[r2SCAN shifted to the HSE06 gap] RbNaYF5 (C2/c): refractive index at long wavelengths = 1.37, electronic permittivity = 1.87, refractive index at 589 nm = 1.37, birefringence at long wavelengths = 0.015, birefringence at 589 nm = 0.016, Abbe number = 92
[r2SCAN+rVV10 shifted to the HSE06 gap] Na3InCl6 (P-31c): refractive index at long wavelengths = 1.66, electronic permittivity = 2.76, refractive index at 589 nm = 1.69, birefringence at long wavelengths = 0.009, birefringence at 589 nm = 0.010, Abbe number = 40
[r2SCAN+rVV10 shifted to the HSE06 gap] Tl2BrCl (P4/mmm): refractive index at long wavelengths = 2.15, electronic permittivity = 4.62, refractive index at 589 nm = 2.27, birefringence at long wavelengths = 0.002, birefringence at 589 nm = 0.004, onset of direct absorption at 1 per μm = 2.88 eV
[r2SCAN shifted to the HSE06 gap] Sr4PdO6 (R-3c): refractive index at long wavelengths = 2.11, electronic permittivity = 4.44, refractive index at 589 nm = 2.20, birefringence at long wavelengths = 0.026, birefringence at 589 nm = 0.028, Abbe number = 16
[r2SCAN shifted to the HSE06 gap] Hg2SnF8 (C2/m): refractive index at long wavelengths = 1.63, electronic permittivity = 2.65, refractive index at 589 nm = 1.65, birefringence at long wavelengths = 0.063, birefringence at 589 nm = 0.069, Abbe number = 37
[r2SCAN+rVV10 shifted to the HSE06 gap] RbAuPaTe3 (Cmcm): refractive index at long wavelengths = 2.70, electronic permittivity = 7.28, refractive index at 589 nm = 3.00, birefringence at long wavelengths = 0.273, birefringence at 589 nm = 0.433, onset of direct absorption at 1 per μm = 1.78 eV
[r2SCAN shifted to the HSE06 gap] ThCmO4 (I41/amd): refractive index at long wavelengths = 2.40, electronic permittivity = 5.77, refractive index at 589 nm = 2.54, birefringence at long wavelengths = 0.034, birefringence at 589 nm = 0.242, onset of direct absorption at 1 per μm = 1.51 eV
[r2SCAN+rVV10 shifted to the HSE06 gap] PdSiSeS2 (C2/m): refractive index at long wavelengths = 2.67, electronic permittivity = 7.14, refractive index at 589 nm = 2.96, birefringence at long wavelengths = 0.490, birefringence at 589 nm = 0.709, onset of direct absorption at 1 per μm = 2.51 eV
[r2SCAN shifted to the HSE06 gap] LuVO4 (Cmcm): refractive index at long wavelengths = 1.98, electronic permittivity = 3.93, refractive index at 589 nm = 2.03, birefringence at long wavelengths = 0.073, birefringence at 589 nm = 0.073, Abbe number = 28
[r2SCAN+rVV10 shifted to the HSE06 gap] C10H11AuIN3 (P-1): refractive index at long wavelengths = 1.90, electronic permittivity = 3.62, refractive index at 589 nm = 1.97, birefringence at long wavelengths = 0.135, birefringence at 589 nm = 0.143, Abbe number = 15
[r2SCAN+U shifted to the HSE06 gap] MgCoTeO6 (P312): refractive index at long wavelengths = 2.23, electronic permittivity = 4.98, refractive index at 589 nm = 2.39, birefringence at long wavelengths = 0.250, birefringence at 589 nm = 0.320, onset of direct absorption at 1 per μm = 2.79 eV
[r2SCAN shifted to the HSE06 gap] CeMg4N4 (C2/m): refractive index at long wavelengths = 2.48, electronic permittivity = 6.13, refractive index at 589 nm = 2.71, birefringence at long wavelengths = 0.098, birefringence at 589 nm = 0.139, onset of direct absorption at 1 per μm = 2.66 eV
[r2SCAN+rVV10 shifted to the HSE06 gap] GaGeS (R-3m): refractive index at long wavelengths = 2.90, electronic permittivity = 8.43, refractive index at 589 nm = 3.16, birefringence at long wavelengths = 0.096, birefringence at 589 nm = 0.086, onset of direct absorption at 1 per μm = 1.33 eV
[r2SCAN+U shifted to the HSE06 gap] NiSiF6 (nickel hexafluorosilicate) (R-3): refractive index at long wavelengths = 1.45, electronic permittivity = 2.09, refractive index at 589 nm = 1.45, birefringence at long wavelengths = 0.000, birefringence at 589 nm = 0.000, Abbe number = 110
[r2SCAN+rVV10 shifted to the HSE06 gap] La3AuSiSe7 (P63): refractive index at long wavelengths = 2.79, electronic permittivity = 7.76, refractive index at 589 nm = 3.05, birefringence at long wavelengths = 0.093, birefringence at 589 nm = 0.127, onset of direct absorption at 1 per μm = 2.67 eV
[r2SCAN+U+rVV10 shifted to the HSE06 gap] RbLi2MnCl6 (P1): refractive index at long wavelengths = 1.86, electronic permittivity = 3.45, refractive index at 589 nm = 2.31, birefringence at long wavelengths = 0.225, birefringence at 589 nm = 0.235, onset of direct absorption at 1 per μm = 2.06 eV